formula	symmetry	theory	result
FrKSnS3	C2/m	r²SCAN+rVV10	electrons per atom (filled shells, K 3p) 6.0; band centre from the valence band top (filled shells, K 3p) -12.70 eV; electrons per atom (filled shells, Sn 5s) 1.2; band centre from the valence band top (filled shells, Sn 5s) -7.79 eV; electrons per atom (filled shells, Sn 5p) 2.0; electrons per atom (filled shells, S 3p) 4.9
Ba3Ge6O9N4	P3	r2SCAN meta-GGA	electrons per atom (filled shells, O 2p) 5.1; band centre from the valence band top (filled shells, O 2p) -2.00 eV; electrons per atom (filled shells, N 2p) 4.4; band centre from the valence band top (filled shells, N 2p) -2.82 eV
CaAuAs	P63/mmc	r2SCAN meta-GGA	electrons per atom (filled shells, Au 5d) 9.6; band centre from the Fermi level (filled shells, Au 5d) -5.58 eV; electrons per atom (filled shells, As 4s) 1.8; band centre from the Fermi level (filled shells, As 4s) -11.85 eV; electrons per atom (filled shells, As 4p) 4.5; band centre from the Fermi level (filled shells, As 4p) -3.68 eV
V2CrMn3	P4/mmm	r2SCAN meta-GGA	electrons per atom (filled shells, V 3d) 3.9; band centre from the Fermi level (filled shells, V 3d) -1.87 eV; electrons per atom (filled shells, Cr 3d) 5.0; band centre from the Fermi level (filled shells, Cr 3d) -2.69 eV; electrons per atom (filled shells, Mn 3d) 5.7; band centre from the Fermi level (filled shells, Mn 3d) -2.78 eV
Ba5GeBi2	Pnma	r²SCAN+rVV10	electrons per atom (filled shells, Bi 6s) 1.8; band centre from the valence band top (filled shells, Bi 6s) -9.58 eV; electrons per atom (filled shells, Bi 6p) 4.9; band centre from the valence band top (filled shells, Bi 6p) -1.11 eV
MgCoRhGe	F-43m	r2SCAN meta-GGA	electrons per atom (filled shells, Co 3d) 8.0; band centre from the Fermi level (filled shells, Co 3d) -1.90 eV; electrons per atom (filled shells, Rh 4d) 8.7; band centre from the Fermi level (filled shells, Rh 4d) -2.92 eV; electrons per atom (filled shells, Ge 4s) 1.4; band centre from the Fermi level (filled shells, Ge 4s) -9.91 eV
LiGeSbSe3	P3m1	r2SCAN meta-GGA	electrons per atom (filled shells, Ge 4s) 1.9; band centre from the valence band top (filled shells, Ge 4s) -6.98 eV; electrons per atom (filled shells, Ge 4p) 1.9; electrons per atom (filled shells, Sb 5s) 1.9; band centre from the valence band top (filled shells, Sb 5s) -8.46 eV; electrons per atom (filled shells, Sb 5p) 2.4
In3Ga8Sn	P3m1	r2SCAN meta-GGA	electrons per atom (filled shells, In 5s) 1.3; band centre from the Fermi level (filled shells, In 5s) -3.98 eV; electrons per atom (filled shells, In 5p) 1.5; band centre from the Fermi level (filled shells, In 5p) -4.16 eV; electrons per atom (filled shells, Ga 4s) 1.3; band centre from the Fermi level (filled shells, Ga 4s) -5.29 eV